First-principles data

- diffusion of the interstitial F along the (112)[1-10] symmetric tilt grain boundary in C11b WSi2: PBEsol (remark: not checked against measurements) segregation energy relative to the same defect in bulk WSi2 (negative = favourable) -3.40 eV